First-principles data

Y3Ni4Zn2 in C2/m / vdW-DF2 / density of states within about 0.2 eV of the Fermi level: 0.566 states/eV per atom
In2Al3As4Sb in Imm2 / PET-OMat-S (machine-learned potential) / volume: 27.0 Å³ per atom